Computed values

| Crystal | Space group | System | Functional | Remark | Substitutional energy [eV] |
|---|---|---|---|---|---|
| yttrium scandate | R32 | F at the O position (site 1 of 2), 1 in 18 | SevenNet-l3i5 (machine-learned potential) | - | 0.6 |
| AgTlSe | Pnma | As at the Se position, 1 in 8 | DFT-PBE | - | 1.3 |
| Ga₅AlN₆ | R3 | As at the N position (site 2 of 4), 1 in 24 | DFT-r2SCAN | - | 3.4 |
| Ta₃B₄ | Immm | Zr at the Ta position (12-fold site), 1 in 15 | AM05 | doubtful: it includes the strain energy of another functional's geometry | -0.8 |
| sulvanite copper niobium selenide | - | Te at the Se position, 1 in 16 | DFT-PBE | - | 0.5 |
| Ca₂ZnP₂ | I4/mmm | Na at the Ca position, 1 in 10 | SevenNet-0 (machine-learned potential) | - | 2.1 |
| GeSi4C5 | P3m1 | Sb substituting for Ge, 1 in 4 | DFT-PBE | doubtful | 3.3 |
| InAlS₃ | R3c | Sb at the S position, 1 in 18 | PET-OMat-S+D3(BJ) (machine-learned potential) | - | 2.9 |
| In₂Ga₃AlSbAs₅ | Cm | Cd at the In position (next to 2 As and 2 Sb), 1 in 6 | r2SCAN+D3(BJ)-ATM+SOC | doubtful: it includes the strain energy of another functional's geometry | 0.3 |
| TiCuAl₄ | I4/mmm | Zn at the Cu position, 1 in 4 | DFT-PBEsol | - | -0.2 |
| chalcopyrite copper gallium diselenide | - | Ge at the Ga position, 1 in 8 | MACE-MPA-0+D3(BJ) (machine-learned potential) | - | 1.3 |
| InAlAsSb | P3m1 | Sn substituting for Sb, 1 in 9 | MACE-MPA-0 (machine-learned potential) | - | 0.6 |
| ScAlIn2O6 | R3 | Zn substituting for Al, 1 in 4 | DFT-PBE | doubtful: it includes the strain energy of another functional's geometry | 5.6 |
| GaAl5Sb6 | Pm | Sn substituting for Al (site 2 of 5), 1 in 10 | DFT-PBEsol | doubtful | 0.8 |
| AgCu₇O₄ | P2/m | N at the O position (4-fold site), 1 in 8 | MACE-MPA-0 (machine-learned potential) | - | 2.7 |
| zirconium carbosulfide MAX phase | - | Cl at the C position, 1 in 8 | DFT (LDA) | doubtful: it includes the strain energy of another functional's geometry | 1.7 |
| ordered In₀.₂₅Ga₀.₇₅Se | P3m1 | Si at the In position, 1 in 4 | MACE-MPA-0+D3(BJ) (machine-learned potential) | - | 0.4 |
| SnGe | Cm | Sb substituting for Ge (site 1 of 5), 1 in 15 | DFT-r2SCAN | doubtful: it includes the strain energy of another functional's geometry | 0.2 |
| BaAl₅O₉ | P6₃/mmc | C at the O position (site 1 of 3), 1 in 18 | DFT-PBEsol | doubtful: it includes the strain energy of another functional's geometry | 8.3 |
| silica | P1 | Ga at the Si position (site 2 of 4), 1 in 8 | DFT-PBE | doubtful: it includes the strain energy of another functional's geometry | 5.2 |
| ordered Ba₀.₅Sr₀.₅TiO₃ | P4mm | F at the O position (site 3 of 4), 1 in 18 | SevenNet-l3i5 (machine-learned potential) | - | -0.7 |
| B20 NiSi | P213 | Fe substituting for Ni, 1 in 16 | DFT-PBEsol | - | -0.8 |
| Si₃GeSn₂ | Imm2 | Co at the Si position (next to 4 Sn), 1 in 15 | RPBE | doubtful: it includes the strain energy of another functional's geometry | 1.9 |
| MoSnS₄ | P6̄m2 | Sb at the Sn position, 1 in 4 | DFT-PBE | doubtful: it includes the strain energy of another functional's geometry | 0.8 |